With r²SCAN, we obtain for In₃PdBa₂ (Cm) a magnetization M of 0.00 μ_B/atom.

Calculations on RbPaO3 (Pm-3m) with r²SCAN yield a magnetization M of 0.00 μ_B/atom.

Calculations on Ni2TaGa (Fm-3m) with r²SCAN yield a magnetization M of 0.00 μ_B/atom.

With r²SCAN, we obtain for LaRuGe3 (I4mm) a magnetization M of 0.00 μ_B/atom.

Calculations on KTbTe4 (P4/nbm) with GGA-PBEsol (remark: 4f moments left out) yield a magnetization M of 0.00 μ_B/atom.

Calculations on MnGeP₄O₁₄ (P1) with r2SCAN+U yield a magnetization M of 0.00 μ_B/atom.

With r²SCAN, we obtain for Re₂CaSi₂ (Imma) a magnetization M of 0.00 μ_B/atom.

Calculations on δ-Pd2Al3 (P-3m1) with r²SCAN yield a magnetization M of 0.00 μ_B/atom.

With PBE0, we obtain for BaBPO5 (P3221) a magnetization M of 0.00 μ_B/atom.

Calculations on Ga₂Mn (P1̄) with r2SCAN+rVV10 yield a magnetization M of 0.00 μ_B/atom.

With r2SCAN+rVV10, we obtain for CeHf3O8 (P-1) a magnetization M of 0.00 μ_B/atom.

Calculations on NaMnVO4 (Pnma) with r2SCAN+U yield a magnetization M of 0.00 μ_B/atom.

With r²SCAN, we obtain for Cu₃La (Cmcm) a magnetization M of 0.00 μ_B/atom.

With r2SCAN+rVV10, we obtain for SnInSe (R3̄m) a magnetization M of 0.00 μ_B/atom.

Calculations on Rh₂BeO₄ (Pnma) with r²SCAN yield a magnetization M of 0.00 μ_B/atom.

With r²SCAN, we obtain for Sc₄SiS₂ (R3̄m) a magnetization M of 0.21 μ_B/atom.

Calculations on Al₂SrSiO₃N₂ (P2₁2₁2₁) with r2SCANh yield a magnetization M of 0.00 μ_B/atom.

Calculations on delafossite AgAlO2 (R-3m) with r²SCAN yield a magnetization M of 0.00 μ_B/atom.

With r2SCAN+rVV10, we obtain for Sc₄SbTe₃ (I4/mmm) a magnetization M of 0.00 μ_B/atom.

Calculations on RhScSi₂ (Pnma) with r²SCAN yield a magnetization M of 0.00 μ_B/atom.

Calculations on SnScO (P4/nmm) with GGA-PBEsol yield a magnetization M of 0.00 μ_B/atom.

Calculations on MgBa₃Sb₂O₉ (P6₃/mmc) with r²SCAN yield a magnetization M of 0.00 μ_B/atom.

With r2SCAN+rVV10, we obtain for Y4AuTe3 (Cmmm) a magnetization M of 0.00 μ_B/atom.

Calculations on SrPtIn2 (Cmcm) with r²SCAN yield a magnetization M of 0.00 μ_B/atom.

Calculations on AlHgSr (Pnma) with r²SCAN yield a magnetization M of 0.00 μ_B/atom.

With r2SCAN+rVV10, we obtain for GdKS₂ (R3̄m) a magnetization M of 0.00 μ_B/atom.

With r²SCAN, we obtain for UMg₂SrN₄ (Fmm2) a magnetization M of 0.00 μ_B/atom.

With r²SCAN, we obtain for Zn₂Er (Imma) (remark: 4f moments left out) a magnetization M of 0.00 μ_B/atom.

Calculations on CaWO4 (I41/a) with r2SCANh yield a magnetization M of 0.00 μ_B/atom.

Calculations on Pd₉Mn₇ (I4/mmm) with r²SCAN yield a magnetization M of 0.28 μ_B/atom.

With r²SCAN, we obtain for Nb₅HfC₆ (C2/m) a magnetization M of 0.00 μ_B/atom.

Calculations on Ag3AuTe2 (I4132) with r2SCAN0 yield a magnetization M of 0.00 μ_B/atom.